First-principles data

| crystal | space group | method | remark | Ti3InN–Ti3GaN mixing energy (Pm-3m endmembers as reference) [meV atom⁻¹] |
|---|---|---|---|---|
| Ga1 In2 N3 Ti9 | No. 164 | vdW-DF-cx | doubtful: it includes the strain energy of another functional's geometry | 3.225 |